| Formula | Symmetry | Method | Remark | HSE06 hole complexity factor | Hole mass mh along the lowest-mass direction with the HSE06 hybrid functional [mₑ] | HSE06-calculated hole mass mh along the highest-mass direction [mₑ] | Minimum same-k energy spacing between the topmost valence band and the next near the valence band maximum in HSE06 [eV] | Assured p-type complexity factor at the HSE06 level | Assured HSE06 hole DOS effective mass [mₑ] |
|---|---|---|---|---|---|---|---|---|---|
| HgSnAs2 | I-42d | DFT-HSE06 | - | 2.1 | 0.29 | 0.30 | 0.26 | 2.1 | 0.47 |
| Sn3S4 | C2/m | DFT-HSE06 | - | 1.6 | 0.19 | 1.33 | 0.69 | 1.6 | 0.54 |
| CuAu-ordered GaAlAs2 | P-4m2 | DFT-HSE06 | - | 1.5 | 0.46 | 0.48 | 0.02 | 1.5 | 0.60 |
| AgZn2InS4 | I-4 | DFT-HSE06 | - | 2.8 | 0.85 | 0.94 | 0.01 | 2.8 | 1.76 |
| Cu6GeWS8 | F-43m | DFT-HSE06 | - | 4.2 | 1.21 | 1.21 | 0.02 | 4.2 | 3.14 |
| Ba2Tm2Zn8O13 | Cm | DFT-HSE06 | without spin-orbit coupling | 1.2 | 1.08 | 21.44 | 0.08 | 1.2 | 2.30 |
| InGaS3 | P61 | DFT-HSE06 | - | 2.5 | 1.86 | 4.65 | 0.01 | 2.4 | 5.01 |
| InGeS | R-3m | DFT-HSE06 | - | 4.9 | 0.27 | 0.45 | 0.01 | 4.3 | 0.81 |
| monoclinic In2Ge2O7 | - | DFT-HSE06 | - | 2.9 | 1.81 | 3.85 | 0.04 | 1.4 | 3.45 |
| GaGeSe | R-3m | DFT-HSE06 | - | 2.2 | 0.21 | 0.43 | 0.01 | 2.2 | 0.54 |
| chalcopyrite BeSnAs2 | - | DFT-HSE06 | - | 0.8 | 0.30 | 0.40 | 0.08 | 0.8 | 0.29 |
| GaSiTe | R-3m | DFT-HSE06 | - | 1.4 | 0.13 | 0.66 | 0.52 | 1.4 | 0.35 |
| CuGe12Si16P3 | P1 | DFT-HSE06 | - | 2.9 | 0.17 | 3.66 | 0.05 | 2.9 | 0.75 |
| AgMgInTe3 | Cm | DFT-HSE06 | - | 1.6 | 0.18 | 3.20 | 0.20 | 1.6 | 0.57 |
| Al3BN4 | Cm | DFT-HSE06 | - | 2.0 | 0.61 | 4.03 | 0.00 | 2.0 | 2.08 |
| RbZn4P3 | P4/mmm | DFT-HSE06 | - | 3.4 | 0.50 | 9.40 | 0.02 | 3.4 | 1.64 |
| In3AsP2 | Cc | DFT-HSE06 | - | 1.6 | 0.43 | 0.53 | 0.01 | 1.6 | 0.65 |
| RuSeS | P213 | DFT-HSE06 | - | 3.6 | 2.27 | 2.27 | 0.03 | 2.9 | 4.22 |
| LiAgO | I4/mmm | DFT-HSE06 | - | 1.0 | 1.61 | 3.66 | 1.07 | 1.0 | 2.00 |
| Zn2VN3 | Cmc2_1 | DFT-HSE06 | - | 1.9 | 0.67 | 2.37 | 0.65 | 1.9 | 1.81 |
| gahnite (ZnAl2O4) | - | DFT-HSE06 | - | 9.7 | 1.82 | 1.82 | 0.00 | 7.9 | 6.80 |
| chalcopyrite CdSiAs2 | - | DFT-HSE06 | - | 1.0 | 0.18 | 0.43 | 0.20 | 1.0 | 0.29 |
| K4BeP2 | R-3m | DFT-HSE06 | - | 6.4 | 3.27 | 21.26 | 0.03 | 2.3 | 9.33 |
| CaAgInSe3 | Cm | DFT-HSE06 | - | 7.0 | 0.27 | 27.66 | 0.39 | 5.0 | 2.11 |